{"formula": "amorphous Zr80Co20", "xc": "r²SCAN", "remark": "a learned potential made the glass", "c_v (harmonic, 500 K) [J/(g K)]": 0.290, "c_v (harmonic, 600 K) [J/(g K)]": 0.291}
{"formula": "amorphous Si51B25Zn24 oxide", "xc": "r2SCAN+rVV10", "remark": "a learned potential made the glass; the cells have voids", "c_v (harmonic, 500 K) [J/(g K)]": 0.876, "c_v (harmonic, 600 K) [J/(g K)]": 0.932}
{"formula": "non-crystalline Te70Ge18Si12", "xc": "r2SCAN+rVV10", "remark": "a learned potential made the glass; this method failed its lab check; its conductivities tend to be low", "κ_AF at 100 K [W/(m K)]": 0.115, "κ_AF at 150 K [W/(m K)]": 0.119, "κ_AF at 200 K [W/(m K)]": 0.120, "κ_AF at 250 K [W/(m K)]": 0.121, "κ_AF at 400 K [W/(m K)]": 0.122, "κ_AF at 500 K [W/(m K)]": 0.122}
{"formula": "non-crystalline Si0.84Ba0.06Al0.05B0.05OxNy (N/(N+O) = 0.22)", "xc": "r2SCAN+rVV10", "remark": "a learned potential made the glass", "average Z*(Al) [e]": 2.66, "average Z*(B) [e]": 2.01, "average Z*(Ba) [e]": 2.59, "average Z*(N) [e]": -1.99, "average Z*(O) [e]": -1.71, "average Z*(Si) [e]": 3.13}
{"formula": "amorphous Al50Ba24Hf18La8 oxynitride with 22% N", "xc": "r2SCAN+rVV10", "remark": "a learned potential made the glass", "c_v (harmonic, 100 K) [J/(g K)]": 0.167, "c_v (harmonic, 150 K) [J/(g K)]": 0.242, "c_v (harmonic, 200 K) [J/(g K)]": 0.302, "c_v (harmonic, 250 K) [J/(g K)]": 0.349, "c_v (harmonic, 300 K) [J/(g K)]": 0.385, "c_v (harmonic, 400 K) [J/(g K)]": 0.433}
{"formula": "a-Fe51Ni34B15", "xc": "r²SCAN", "remark": "a learned potential made the glass", "c_v (harmonic, 500 K) [J/(g K)]": 0.473, "c_v (harmonic, 600 K) [J/(g K)]": 0.480}
{"formula": "amorphous Sb5Se61S34", "xc": "r2SCAN+rVV10", "remark": "a learned potential made the glass; this method failed its lab check; its conductivities tend to be low", "κ_AF at 100 K [W/(m K)]": 0.122, "κ_AF at 150 K [W/(m K)]": 0.127, "κ_AF at 200 K [W/(m K)]": 0.129, "κ_AF at 250 K [W/(m K)]": 0.130, "κ_AF at 400 K [W/(m K)]": 0.131, "κ_AF at 500 K [W/(m K)]": 0.131}
{"formula": "amorphous Zn46In34Zr20 oxide", "xc": "r²SCAN", "remark": "a learned potential made the glass", "static dielectric constant": 16.768}
{"formula": "non-crystalline Zr0.67Ti0.33O2", "xc": "r2SCAN+rVV10", "remark": "a learned potential made the glass; this method failed its lab check; its conductivities tend to be low", "harmonic Allen-Feldman heat conductivity at room temperature [W/(m K)]": 1.08, "300 K thermal diffusivity [mm²/s]": 0.420}
{"formula": "non-crystalline Si0.93Ba0.07OxNy (N/(N+O) = 0.4)", "xc": "r2SCAN+rVV10", "remark": "a learned potential made the glass", "c_v (harmonic, 100 K) [J/(g K)]": 0.201, "c_v (harmonic, 150 K) [J/(g K)]": 0.332, "c_v (harmonic, 200 K) [J/(g K)]": 0.447, "c_v (harmonic, 250 K) [J/(g K)]": 0.548, "c_v (harmonic, 300 K) [J/(g K)]": 0.632, "c_v (harmonic, 400 K) [J/(g K)]": 0.761}
{"formula": "non-crystalline Ta2O5-Al2O3-ZrO2-SiO2 (29.3 mol% ZrO2, 14.6 mol% Al2O3 and 8.1 mol% SiO2, balance Ta2O5)", "xc": "r2SCAN+rVV10", "remark": "a learned potential made the glass", "c_v (harmonic, 100 K) [J/(g K)]": 0.142, "c_v (harmonic, 150 K) [J/(g K)]": 0.214, "c_v (harmonic, 200 K) [J/(g K)]": 0.271, "c_v (harmonic, 250 K) [J/(g K)]": 0.315, "c_v (harmonic, 300 K) [J/(g K)]": 0.349, "c_v (harmonic, 400 K) [J/(g K)]": 0.394}
{"formula": "amorphous Hf60Sr35Sc5 oxide", "xc": "r2SCAN+rVV10", "remark": "a learned potential made the glass; this method failed its lab check; its conductivities tend to be low", "κ_AF at 600 K [W/(m K)]": 0.794}
{"formula": "non-crystalline Te46Ge40Sb14", "xc": "r2SCAN+rVV10", "remark": "a learned potential made the glass", "c_v (harmonic, 100 K) [J/(g K)]": 0.187, "c_v (harmonic, 150 K) [J/(g K)]": 0.212, "c_v (harmonic, 200 K) [J/(g K)]": 0.222, "c_v (harmonic, 250 K) [J/(g K)]": 0.228, "c_v (harmonic, 300 K) [J/(g K)]": 0.231, "c_v (harmonic, 400 K) [J/(g K)]": 0.234}
{"formula": "non-crystalline BaO-doped TeO2 (10 mol% BaO)", "xc": "r2SCAN+rVV10", "remark": "a learned potential made the glass", "average Z*(Ba) [e]": 2.93, "average Z*(O) [e]": -2.18, "average Z*(Te) [e]": 4.28}
{"formula": "non-crystalline SrO-doped SiO2 (16 mol% SrO)", "xc": "r2SCAN+rVV10", "remark": "a learned potential made the glass", "minimum thermal conductivity at room temperature (Cahill-Pohl model) [W/(m K)]": 0.93, "Cahill–Pohl κ_min(T → ∞) [W/(m K)]": 1.0, "longitudinal sound velocity [km/s]": 5.04, "transverse sound velocity [km/s]": 3.08}
{"formula": "amorphous Si75Sr25 oxynitride with 67% N", "xc": "r2SCAN+rVV10", "remark": "a learned potential made the glass", "average Z*(N) [e]": -2.33, "average Z*(O) [e]": -2.00, "average Z*(Si) [e]": 3.05, "average Z*(Sr) [e]": 2.52}